formula & symmetry & case & theory & remark & result \\
\hline
O interstitial near the amorphous HfO2/amorphous SiO2 interface & - & 5.0 Å inward from interface 1 in amorphous SiO2, bonded to 1 O + 1 Si at q = 0 and to 2 Si at q = -2 & HSE06 & one site in one model; shallow levels aren't counted & thermodynamically stable charge state with EF at the valence band maximum of amorphous HfO2 0.00 e; equilibrium defect charge in the n-type limit, EF = EC of amorphous HfO2 -2 e \\
α-cristobalite SiO2(101) with 4.9 single silanols per nm² & - & O atom (in H2IO3Si; bonded to O and Si) of the adsorbed product of the step O-SiH2I* + O3 → O-SiHI(OOOH)* (earlier: SiH2I2 binds at O-H and loses I as HI), coverage 0.61 per nm² & r2SCAN on r2SCAN+rVV10 geometries & the product may have lower forms & Bader atomic charge q(O) in the electronic ground state -0.83 e; Bader charge of O with the core hole (hole charge included) -0.47 e; change in adsorbate Bader electron population from the ground state to the core-hole state (overestimates electron transfer) 0.10 \\
β-Ga2O3 & C2/m & complex of Sn on the Ga site and a Ga monovacancy, charge 0, spin 1, on the Ga site with 4 O at a mean 1.84 Å and the Ga site with 4 O at a mean 1.84 Å, about C2h symmetry, nucleus: Ga with 4 O at 1.82 to 1.86 Å, 4.28 Å from the atom with the most spin, mean of 2 alike & HSE06 & the isotropic part lacks core polarization & ⁶⁹Ga principal hyperfine coupling constant (smallest in magnitude) -1.84 MHz; ⁶⁹Ga A-tensor eigenvalue of intermediate magnitude -2.17 MHz; ⁶⁹Ga A-tensor eigenvalue of largest magnitude -2.30 MHz \\
PdSi & Pnma & free-standing 0.86 nm thick (010) film, 5 atomic layers & RPBE on rescaled r2SCAN geometries & - & electronic density of states at the Fermi energy, N(EF) 0.462 states/(eV atom) \\
clean Au(100) surface after uptake of 5.9 Cl atoms/nm² & - & reaction Cl(g) → Cl(surface), 1.34 nm² surface cell & r2SCAN+rVV10 & this method missed its lab check & avg. reaction energy, zero to current coverage -2.80 eV \\
a single Pd adatom on bare wurtzite ZnO(10-10) & - & - & transition-state theory on HSE06//r2SCAN+rVV10 with r2SCAN+rVV10's prefactor & the same calculation in r2SCAN+rVV10 missed its lab check on barriers & adatom hop rate per path along the easy diffusion direction at 25 °C 180000 s⁻¹; adatom hop rate per path along the easy diffusion direction at 100 °C 4.5e+06 s⁻¹; adatom hop rate per path along the easy diffusion direction at 250 °C 1.8e+08 s⁻¹; adatom hop rate per path along the easy diffusion direction at 400 °C 1.4e+09 s⁻¹ \\
Au(PCl3)Cl in solid form & - & molecular solid crystallizing in P21/c, primitive cell containing 4 formula units & r2SCAN-D4//rev-vdW-DF2 & the same calculation in rev-vdW-DF2 missed its lab check on differences between like compounds; melting and decomposition are ignored & vapour pressure at 25 °C expressed as log₁₀(p/Pa) -1.6; vapour pressure at 75 °C expressed as log₁₀(p/Pa) 0.7; vapour pressure at 125 °C expressed as log₁₀(p/Pa) 2.4; vapour pressure at 175 °C expressed as log₁₀(p/Pa) 3.8; sublimation point at 1 Torr 388 K \\
Ti2CN & I41/amd & Cl trapped at a vacancy of Ti & PBEsol on rescaled r2SCAN geometries & not checked against measurements; the lowest interstitial has a host atom off its site, which may take a high barrier to reach; in the undisturbed crystal it would dissolve less, bind to vacancies much more strongly and perhaps move faster; the small cell strains the interstitial, raising its energy & log10 of the vacancy concentration per host atom required to trap 50% of the Cl at 100 °C -78.1; log10 of the vacancy concentration per host atom required to trap 50% of the Cl at 400 °C -43.4; log10 of the vacancy concentration per host atom required to trap 50% of the Cl at 800 °C -27.2 \\
zinc-blende InAs & F-43m & W on In's site, charge +1, 2 unpaired electrons, no free-carrier scattering, 1e20 defects/cm³ & HSE06 (partly with r2SCAN force constants) + T-matrix and Boltzmann transport & the same calculation in r2SCAN missed its lab check on dopants that give free carriers; leaves out scattering by the defect's spin or reorientation & average phonon-defect scattering rate at 0.5 THz due to the mass difference only 0.022 ns⁻¹; average phonon-defect scattering rate at 1 THz due to the mass difference only 0.84 ns⁻¹; average phonon-defect scattering rate at 1.5 THz due to the mass difference only 19 ns⁻¹; average phonon-defect scattering rate at 2 THz due to the mass difference only 8.6 ns⁻¹ \\
trimethylchlorosilane adsorbed on clean ZrN(100) & - & 0.73 intact molecules per nm² & vdW-DF2 & the same calculation in r2SCAN+rVV10 missed its lab check; at best metastable, as a reacted form is lower in r2SCAN+rVV10 & adsorption energy (negative if bound) -0.60 eV \\
antimony-doped zinc blende AlN, 8.33 at.% on the cation sublattice & - & stress-free, Al44Sb4N48 SQS supercell, one configuration & r2SCAN+rVV10 & not checked against measurements & lattice parameter a 4.426 Å \\
amorphous indium-zinc oxide (1:1 In:Zn) & - & O atom (bonded to 1 In and 2 Zn; 3.41 Å from the defect) at an O vacancy with one H 2.0 Å away (charge -1; as H on metal; the missing O was bonded to 1 In and 3 Zn; the metals nearest to the vacant site are In at 1.6 Å, Zn at 1.9 Å, Zn at 2.1 Å, Zn at 2.6 Å and Zn at 3.3 Å) & r2SCAN & such values missed their lab check; a learned potential made the glass; it may ionize in a larger cell; metals trap two of the electrons, and in HSE06 such forms are almost never as stable as charge +1 & nuclear quadrupole coupling constant C_Q of ¹⁷O 2.45 MHz; electric field gradient asymmetry parameter 0.11 \\
GaN(10-10) with NH2 and H coadsorbed one per site on all first-layer Ga and N atoms respectively & - & band of the symmetric Si-C stretch of CH3 bonded to Si (one mode per cell) at the reacting site after the step N-H* + SiMe3(NMe2) → N-SiMe3* + HNMe2, cell area 1.0 nm² & rev-vdW-DF2 & not checked against measurements; the product may have lower forms & IR intensity per cell with the field normal to the surface 0.0 km/mol \\
hydroxylated m-HfO2(-111) slab carrying 2.3 terminal OH and 2.3 bridging OH groups per square nanometre & - & reaction O-H* + BCl3 → O-BCl2* + HCl (first ligand exchange), 1.31 nm² supercell & RPBE//r2SCAN+rVV10 & not checked against measurements & overall reaction energy ΔE (isolated reactants → isolated products) -0.54 eV; energy of reaction ΔEr at the most favourable site studied (reactants and products both separated) -1.02 eV; relative energy of the adsorbed product state before desorption (separated reactants = 0) -0.58 eV; energy required to desorb the gaseous product 0.04 eV \\
cubic Y2O3 & - & complex of Ca on the Y site and Si on the Y site, charge 0, C1 symmetry, local vibrational mode: the highest of 4, mainly a stretch of O-Si & r2SCAN & - & kinetic energy distribution (KED) fraction for the Si atom in the defect 0.48; fractional contribution to the kinetic energy of the mode from one oxygen atom located 1.67 Å from the defect silicon 0.37; mode kinetic energy fraction on O at 1.69 Å from the defect Si atom (higher value of 2 such neighbors) 0.06; mode kinetic energy fraction on O at 1.69 Å from the defect Si atom (lower value of 2 such neighbors) 0.04; angular deviation from ⟨111⟩ of the motion of the silicon atom in the defect 14 degrees \\
bare m-ZrO2(-111) surface & - & top Zr atom (originally bonded to 6 O) carrying 3 CH3COO (the surface has 3 H on its O atoms), 1.33 nm² surface cell & r2SCAN+rVV10 & a state may be metastable & outward movement of the Zr atom 0.06 Å \\
AlSb & F-43m & recoil event initiated on the aluminum sublattice, PKA coordinated by 4 Sb, 144-atom supercell, 0 K, recoil about 3° off [110] and 38° from the direction to a bonded neighbor, impact parameter 0.2 Å with the Al atom 4.4 Å ahead, single trajectory, PKA energy 11.9 eV & r2SCAN & not checked against measurements & max. PE over trajectory frames (perfect lattice taken as zero) 9.80 eV \\
amorphous In-Ga-Zn-O (In:Ga:Zn = 1:1:4) & - & O atom (bonded to 2 In and 2 Zn; 2.89 Å from the defect) at an O vacancy with one H 3.0 Å away (charge -1; as H on metal; the missing O was bonded to 1 In and 2 Zn; the metals nearest to the vacant site are In at 1.5 Å, Zn at 1.7 Å, Zn at 2.6 Å, Ga at 3.1 Å and Zn at 3.1 Å) & LAK on r2SCAN geometries & such values missed their lab check; a learned potential made the glass; metals trap two of the electrons, and in HSE06 such forms are almost never as stable as charge +1 & nuclear quadrupole coupling constant C_Q of ¹⁷O -2.87 MHz \\
(100)-oriented silicon with 10.2 × 10¹⁴ chlorine atoms/cm² added to its bare p(2×2) asymmetric-dimer surface & - & one impact of a neutral 15 eV Ar atom, along the surface normal, aimed 0.1 Å off the outermost atom (Cl), line of flight 0.10 Å from Cl located 1.0 Å above the top and 1.68 Å from Si at the top, substrate at 0 K, at maximum projectile force & r2SCAN & not checked against measurements; one trajectory, not a mean & P.E. w.r.t. the resting slab and a non-interacting projectile 7.40 eV \\
an N vacancy with added 2 H near the interface of SiO2 on the polar faces of GaN & - & 1.3 Å into the GaN from interface 1, the Ga face, (0001), of GaN against SiO2 & TASK & one site in one model; shallow levels aren't counted; the passivant doesn't stay bonded at the defect; the defect moves or rebonds away from this site; includes a wider rearrangement of the stack; its depth differs with its charge & q(EF = E_VBM), GaN 5 e; most stable defect charge when the Fermi energy is at the bottom of the GaN conduction band -1 e \\
formation of Ru(CH2CHCHCH2)(SiH2Cl)Cl(CO)2 from Ru(CH2CHCHCH2)(CO)2 and SiH2Cl2 by gas-phase oxidative addition & - & - & ωB97X-D3(BJ) & - & d(Si–Cl) of the broken bond in the product 2.84 Å; residual Si···Cl Mayer bond order in the product after cleavage of that bond 0.12; Mayer bond order of the new Ru-Si bond in the product 0.84 \\
fluorite CaF2 & - & complex of Y on the Ca site and interstitial F, ground-state configuration in each charge state & HSE06 & not checked against measurements & lowest principal value of the force dipole tensor at defect charge q = 0 (positive when it dilates the crystal) 1.7 eV; middle principal value of the elastic dipole tensor Pij at q = 0 (positive = expands the crystal) 2.0 eV; highest principal component of the elastic dipole tensor, P_max (charge state 0, positive for expansion of the host) 2.0 eV \\
bare cubic TaN(100), distorted & - & surface Ta atom (bonded to 5 N, and to F of the adsorbate; 0.5 Å below the adsorbate-free surface's top heavy atom) beside reacted CF (split into C (on N and Ta) and F (on Ta)), coverage 0.65 per nm² & RPBE ΔSCF on r2SCAN+rVV10 geometries & its lab check passed, but had no case like this; the thin slab distorts; the surface is metastable, as it has a lower form; the slab is probably too thin, so it may be 0.4 eV off; other products may be lower & Ta 4f7/2 core-level shift with respect to the substrate line 0.28 eV \\
ionizing collision of an electron with a free BCl2(NC4H8) molecule producing BCl(NC4H8) + Cl⁺ + 2e & - & ligand: pyrrolidino & ωB97M-V//ωB97X-D3(BJ) & not checked against measurements & Eth (thermochemical, 0 K) 18.30 eV \\